Calculated properties

When an Ag atom occupying an Al lattice site (AgAl) in Al₂ZnO₄ spinel (x_Ag = 6.25%) is calculated with DSH (remark: doubtful), the calculated largest spacing between adjacent energy levels near the Fermi level is 4.625 eV. When Al₂₃NaN₂₄ (R3) is calculated with optB88-vdW, the calculated largest spacing between adjacent energy levels near the Fermi level is 3.640 eV and the calculated gap between the highest occupied and lowest unoccupied levels is 0.000 eV. When Al₃B₂P₄As (Cm) is calculated with DFT-PBEsol (remark: doubtful: it relaxed to a cell whose proportions differ from the given one's by over 8%), the calculated largest spacing between adjacent energy levels near the Fermi level is 0.396 eV and the calculated gap between the highest occupied and lowest unoccupied levels is 0.396 eV. When a Te atom occupying a Br lattice site (TeBr) (site 3 of 6) in GaRbBr₆ (P1) (substituted fraction x = 1/18) is calculated with DFT-HSE06 (remark: doubtful), the calculated largest spacing between adjacent energy levels near the Fermi level is 1.323 eV.